DFT results

A B-on-C substitution in Al2V3C [#213] (1 in 4) was studied in PET-OMAD-S (machine-learned potential), where its energy of substitution equals 0.52 eV.
A Ge-on-In substitution in InMg2PN4 [#31] (1 in 8) was studied in r²SCAN, where its energy of substitution equals 1.40 eV.
Within OFR2, Sn substituting for Al in Rh6Al2B [Fm-3m] (1 in 8) (remark: doubtful: it includes the strain energy of another functional's geometry) is found to have an energy of substitution of 0.52 eV.
A Br-on-S substitution (site 1 of 4) in ZrTeS4 [#31] (1 in 16) was studied in DFT-LDA (remark: doubtful: it includes the strain energy of another functional's geometry), where its energy of substitution equals 0.16 eV.